crystal & system & theory & remark & result \\
\hline
aqueous-phase oxidation of Ge(OH)3-SiH3 (a cluster representing SiGe) at the Ge-Si bond by the ClO⁻ ion & 1 M etchant, +3 explicit H2O, multi-step oxidation & ωB97M-V/SMD//B3LYP-D4 & this method missed its lab check & electronic energy of the reactant complex relative to the separated reactants -48.3 kJ/mol; electronic energy of the first transition state relative to the separated reactants (Si-O forms) -45.9 kJ/mol; electronic energy of the intermediate relative to the separated reactants (with the bond whole) -53.9 kJ/mol; electronic energy of the second transition state relative to the separated reactants (Ge-O forms, Ge-Si breaks and O-Cl breaks) -45.0 kJ/mol; electronic energy of the product complex relative to the separated reactants -499.1 kJ/mol \\
aqueous reaction in which F⁻ breaks the Ge-Ge bond of the Ge model cluster Ge(GeH3)(OH)2-GeH3 & 1 extra explicit H2O, etchant concentration 1 mol/L, stepwise via adduct & ωB97M-V/SMD//B3LYP-D4 & this method missed its lab check; with so few waters the separated reactants lie too high, so the etchant seems too reactive & electronic energy of the reactant complex relative to the separated reactants -51.7 kJ/mol; electronic energy of the first transition state relative to the separated reactants (Ge-F forms) -28.9 kJ/mol; electronic energy of the first intermediate relative to the separated reactants (adduct) -38.6 kJ/mol; electronic energy of the second transition state relative to the separated reactants (Ge-Ge breaks) 15.4 kJ/mol; electronic energy of the second intermediate relative to the separated reactants (with the bond broken and a new group on the center) 17.0 kJ/mol; electronic energy of the third transition state relative to the separated reactants (H transfer) 56.8 kJ/mol \\
the aqueous cleavage of the Si-N bond of SiF3-N(CH3)SiH3 (a cluster model of SiCN) by OH⁻ & 3 further explicit waters, etchant at 1 mol/L, associative path & ωB97M-V/SMD//B3LYP-D4 & this method missed its lab check & electronic energy of the reactant complex relative to the separated reactants -26.4 kJ/mol; electronic energy of the first transition state relative to the separated reactants (Si-O forms and H transfer) -23.3 kJ/mol; electronic energy of the first intermediate relative to the separated reactants (adduct) -152.2 kJ/mol; electronic energy of the second transition state relative to the separated reactants (H transfer) -87.0 kJ/mol; electronic energy of the second intermediate relative to the separated reactants (adduct) -96.8 kJ/mol; electronic energy of the third transition state relative to the separated reactants (H transfer) -96.0 kJ/mol \\
the aqueous cleavage of the Si-H bond of SiH2(GeH3)-H (a cluster model of SiGe) by OH⁻ with N(CH3)4⁺ & 3 further explicit waters, etchant at 1 mol/L, its parts already together, associative path & ωB97M-V/SMD//B3LYP-D4 & this method missed its lab check & electronic energy of the reactant complex relative to the separated reactants -22.9 kJ/mol; electronic energy of the first transition state relative to the separated reactants (Si-O forms) -17.2 kJ/mol; electronic energy of the first intermediate relative to the separated reactants (adduct) -40.9 kJ/mol; electronic energy of the second transition state relative to the separated reactants (Si-H breaks) 17.4 kJ/mol; electronic energy of the second intermediate relative to the separated reactants (with the bond broken and a new group on the center) -4.4 kJ/mol; electronic energy of the third transition state relative to the separated reactants (H transfer) 5.9 kJ/mol \\
Si-N cleavage by F⁻(aq) + NH4⁺(aq) in Si(NHSiH3)(NH2)2-NHSiH3 (SiN cluster model) & 3 more waters included explicitly, 1 mol dm⁻³ etchant with its components already associated, proceeds associatively & ωB97M-V/SMD//B3LYP-D4 & this method missed its lab check & electronic energy of the reactant complex relative to the separated reactants -43.2 kJ/mol; electronic energy of the first transition state relative to the separated reactants (Si-F forms) -23.7 kJ/mol; electronic energy of the first intermediate relative to the separated reactants (adduct) -39.3 kJ/mol; electronic energy of the second transition state relative to the separated reactants (H transfer) -21.3 kJ/mol; electronic energy of the second intermediate relative to the separated reactants (adduct) -46.6 kJ/mol; electronic energy of the third transition state relative to the separated reactants (Si-N breaks) -29.8 kJ/mol \\
the aqueous cleavage of the Si-O bond of Si(CH3)2(OH)-OSiH3 (a cluster model of a low-k organosilicate) by H2F3⁻ & 3 further explicit waters, etchant at 1 mol/L, associative path & ωB97M-V/SMD//B3LYP-D4 & this method missed its lab check & electronic energy of the reactant complex relative to the separated reactants -34.9 kJ/mol; electronic energy of the first transition state relative to the separated reactants (Si-F forms) 6.9 kJ/mol; electronic energy of the intermediate relative to the separated reactants (adduct) -5.3 kJ/mol; electronic energy of the second transition state relative to the separated reactants (Si-O breaks and H transfer) 18.8 kJ/mol; electronic energy of the product complex relative to the separated reactants -44.1 kJ/mol \\
aqueous cleavage of the Si-C bond of Si(OH)-CH2 at a corner of the cage Si4(CH2)6, whose other corners bear H (a cluster model of SiC) by water & 3 additional explicit waters, pure water, dissociative mechanism & ωB97M-V/SMD//B3LYP-D4 & this method missed its lab check & electronic energy of the reactant complex relative to the separated reactants -29.0 kJ/mol; electronic energy of the first transition state relative to the separated reactants (Si-C breaks and 3 H transfers) 166.2 kJ/mol; electronic energy of the intermediate relative to the separated reactants (with the bond broken and nothing in its place) 62.5 kJ/mol; electronic energy of the product complex relative to the separated reactants -100.2 kJ/mol \\
the aqueous cleavage of the Zr-O bond of Zr(OH)3-OZr(OH)3 (a cluster model of ZrO2) by water & 1 further explicit water, in pure water, hydrolysis & ωB97M-V/SMD//B3LYP-D4 & this method missed its lab check; includes the metal's uptake of water; the metal may hold too few waters; forms with a further bridge, which can be much lower, were left out & electronic energy of the reactant complex relative to the separated reactants -93.1 kJ/mol; electronic energy of the transition state relative to the separated reactants (Zr-O breaks) -37.0 kJ/mol; electronic energy of the product complex relative to the separated reactants -36.2 kJ/mol \\